{"formula": "nickel orthosilicate spinel(311) surface", "xc": "DFT-r2SCAN", "surface energy γ [J m⁻²]": 1.90}